Calculated properties

Task: estimate the transition-state theory on rev-vdW-DF2//r2SCAN+rVV10 result for MoCl5 adsorbed on α-cristobalite SiO2(101) with 4.9 Cl per nm² (1.63 nm² cell, gas at 10 Pa) (remark: not checked against measurements).
Answer: log10 θeq of the intact molecule at 250 °C, neglecting reactions -10.9

Task: estimate the transition-state theory on r2SCAN+rVV10 result for triisobutylaluminium adsorbed on a full inhibitor layer of (dimethylamino)trimethylsilane (bound by SiMe3(NMe2) → SiC5H14N* + ½ H2; 2.0 per nm²) on bare W(110) (1.48 nm² cell, gas at 10 Pa) (remark: not checked against measurements; with estimated vibrations).
Answer: log10 θeq of the intact molecule at 250 °C, neglecting reactions -8.2

Q: What does transition-state theory on rev-vdW-DF2//r2SCAN+rVV10 give for (2,4-dimethylpentadienyl)(ethylcyclopentadienyl)ruthenium adsorbed on a full inhibitor layer of 3-hexyne (bound by hexyne → C6H9* + ½ H2; 2.7 per nm²) on bare Cu(111) (1.48 nm² cell, gas at 10 Pa) (remark: not checked against measurements; with estimated vibrations)?
A: The log10 θeq of the intact molecule at 250 °C, neglecting reactions is -10.3.

Q: What does transition-state theory on optB88-vdW//r2SCAN+rVV10 give for H2 adsorbed on Cu2O(100) with 5.6 bridging OH per nm² (a model of copper's native oxide), carrying the product of O-H* + Ru(EtCp)(NC4H4) → O-Ru(EtCp)* + pyrrole (1.43 nm² cell, gas at 10 Pa) (remark: not checked against measurements; the precursor's own reaction is doubtful)?
A: The log10 θeq of the intact molecule at 250 °C, neglecting reactions is -7.6.

Q: What does transition-state theory on optB88-vdW//r2SCAN+rVV10 give for H2 adsorbed on amorphous Si3N4 with 4.3 NH2 and 4.3 NH per nm², carrying the product of Ru(PhEt)(Et-chd) → Ru(PhEt)* + Et-chd (1.16 nm² cell, gas at 10 Pa) (remark: not checked against measurements; includes a rearrangement of the surface; one patch of a glass that a learned potential made; the precursor's own reaction is doubtful; the reference surface relaxed to a lower form; the slab has a lower form)?
A: The log10 θeq of the intact molecule at 250 °C, neglecting reactions is -8.1.

Task: estimate the transition-state theory on ωB97M-V//r2SCAN+rVV10 result for HfCl4 adsorbed on a full inhibitor layer of butyl(dimethylamino)dimethylsilane (bound by SiMe2(nBu)(NMe2) + H* → SiC6H15* + C2H7N; 2.5 per nm²), less one molecule per cell, on non-crystalline HfO2 with 6.7 surface OH groups per square nanometer (1.19 nm² cell, gas at 10 Pa) (remark: not checked against measurements; one patch of a glass that a learned potential made; with estimated vibrations).
Answer: log10 θeq of the intact molecule at 250 °C, neglecting reactions 0.0

Q: What does transition-state theory on r2SCAN+rVV10 give for tricarbonyl(trimethylenemethane)ruthenium adsorbed on a full inhibitor layer of (dimethylamino)trimethylsilane (bound by SiMe3(NMe2) + H* → SiC3H9* + C2H7N; 3.4 per nm²) on (OH + H)/Si(100)-(2×1) (1 OH and 1 H per dimer, all OH on the same side of the row) (1.18 nm² cell, gas at 10 Pa) (remark: not checked against measurements; with estimated vibrations)?
A: The log10 θeq of the intact molecule at 250 °C, neglecting reactions is -10.7.

Task: estimate the transition-state theory on optB88-vdW//r2SCAN+rVV10 result for tricarbonyl(trimethylenemethane)ruthenium adsorbed on a full inhibitor layer of p-toluidine (bound by toluidine → C7H8N* + ½ H2; 5.6 per nm²) on bare TiN(100) (1.78 nm² cell, gas at 10 Pa) (remark: not checked against measurements; its electronic state is in doubt; with estimated vibrations).
Answer: log10 θeq of the intact molecule at 250 °C, neglecting reactions -9.9

Q: What does transition-state theory on r2SCAN+rVV10 give for tetrakis(dimethylamido)hafnium adsorbed on a full inhibitor layer of butyltrihydroxysilane (bound by Si(nBu)(OH)3 → SiC4H11O3* + ½ H2; 5.1 per nm²), less one molecule per cell, on bare ruthenium(0001) (1.57 nm² cell, gas at 10 Pa) (remark: not checked against measurements; the reference layer relaxed to a lower form; with estimated vibrations)?
A: The log10 θeq of the intact molecule at 250 °C, neglecting reactions is -10.0.

Q: What does transition-state theory on rev-vdW-DF2//r2SCAN+rVV10 give for HfCl4 adsorbed on a full inhibitor layer of acetylacetone (enol) (bound by Hacac + OH* → C5H7O2* + H2O; 3.0 per nm²), less one molecule per cell, on hydroxylated monoclinic ZrO2(-111), with 4.5 bridging OH per nm² (1.33 nm² cell, gas at 10 Pa) (remark: not checked against measurements; the reference layer relaxed to a lower form; with estimated vibrations)?
A: The log10 θeq of the intact molecule at 250 °C, neglecting reactions is -0.1.

Q: What does transition-state theory on rev-vdW-DF2//r2SCAN+rVV10 give for tetrakis(dimethylamido)hafnium adsorbed on Si0.5Ge0.5(100), with OH on each dimer's Si and H on its Ge, on alternate sides of the row (1.22 nm² cell, gas at 10 Pa) (remark: not checked against measurements; one random arrangement of the alloy)?
A: The log10 θeq of the intact molecule at 250 °C, neglecting reactions is -12.1.

Task: estimate the transition-state theory on rev-vdW-DF2//r2SCAN+rVV10 result for trimethylindium adsorbed on a full inhibitor layer of (dimethylamino)trimethylsilane (bound by SiMe3(NMe2) + H* → SiC3H9* + C2H7N; 2.7 per nm²) on non-crystalline Al2O3 with 7.2 surface OH groups per square nanometer (1.11 nm² cell, gas at 10 Pa) (remark: not checked against measurements; one patch of a glass that a learned potential made; the slab has a lower form; with estimated vibrations).
Answer: log10 θeq of the intact molecule at 250 °C, neglecting reactions -7.4

Task: estimate the transition-state theory on r2SCAN+rVV10 result for tetrakis(dimethylamido)hafnium adsorbed on a full inhibitor layer of acetylacetone (enol) (bound by Hacac + OH* → C5H7O2* + H2O; 2.5 per nm²) on model ruthenium native oxide, disordered RuO2 on Ru(0001), OH density 3.8 per nm² (1.57 nm² cell, gas at 10 Pa) (remark: not checked against measurements; its electronic state is in doubt; one patch of a glass that a learned potential made; with estimated vibrations).
Answer: log10 θeq of the intact molecule at 250 °C, neglecting reactions -4.4

Task: estimate the transition-state theory on rev-vdW-DF2//r2SCAN+rVV10 result for diethylzinc adsorbed on a full inhibitor layer of butanethiol (bound by BuSH → C4H9S* + ½ H2; 5.9 per nm²) on bare molybdenum(110) (1.54 nm² cell, gas at 10 Pa) (remark: not checked against measurements; with estimated vibrations).
Answer: log10 θeq of the intact molecule at 250 °C, neglecting reactions -10.4

Task: estimate the transition-state theory on r2SCAN+rVV10 result for H2O adsorbed on a full inhibitor layer of ethanol (bound by EtOH → C2H5O* + H*; 5.1 per nm²) on clean C54-TiSi2(001) (1.57 nm² cell, gas at 10 Pa) (remark: this method missed its lab check on layers' densities and losses; the reference surface relaxed to a lower form; the slab has a lower form).
Answer: log10 θeq of the intact molecule at 250 °C, neglecting reactions -7.4

Task: estimate the transition-state theory on optB88-vdW//r2SCAN+rVV10 result for tricarbonyl(trimethylenemethane)ruthenium adsorbed on a full inhibitor layer of aniline (bound by aniline + OH* → C6H6N* + H2O; 3.3 per nm²), less one molecule per cell, on (0001) facet of hexagonal La2O3 bearing 10.0 hydroxyl (OH) groups per square nanometer (1.20 nm² cell, gas at 10 Pa) (remark: not checked against measurements; the slab has a lower form; the surface has many forms, and lower ones may exist; with estimated vibrations).
Answer: log10 θeq of the intact molecule at 250 °C, neglecting reactions -5.2

Q: What does transition-state theory on HSE06-D3(BJ)//r2SCAN+rVV10 give for MoCl5 adsorbed on a full inhibitor layer of butylphosphonic acid (bound by BuPO3H2 → PC4H10O3* + H*; 2.8 per nm²) on wurtzite CoO(0001) with 5.7 bridging OH per nm² (a model of cobalt's native oxide) (1.40 nm² cell, gas at 10 Pa) (remark: not checked against measurements; with estimated vibrations)?
A: The log10 θeq of the intact molecule at 400 °C, neglecting reactions is -3.2.